DFT results

According to r2SCAN on HSE06 geometries, Fe_{Ga}-Zn_{Ga} in beta-gallia (charge +2, spin 3, on the Ga site with 4 O at a mean 1.84 Å and the Ga site with 6 O at a mean 2.00 Å, about C1 symmetry) (remark: the ground state is unsure) has a net spin on all the Fe atoms of 3.42 electrons, a net spin on all the Ga atoms of -0.01 electrons, a net spin on all the O atoms of 2.58 electrons and a net spin on all the Zn atoms of 0.02 electrons.